* underdense amorphous InGaZnO$_{4}$ of density 4.75 g/cm³, O atom (bonded to 1 In and 3 Zn; 3.95 Å from the defect) at interstitial H (charge -1; as a hydroxyl; nearest metals Zn at 2.4 Å, In at 2.6 Å, In at 2.6 Å, In at 2.9 Å and Zn at 3.2 Å): HSE06 on r2SCAN geometries (remark: such values missed their lab check; a learned potential made the glass; it may ionize in a larger cell; metals trap two of the electrons, and in HSE06 such forms are almost never as stable as charge +1) quadrupole coupling C_Q of ¹⁷O 3.99 MHz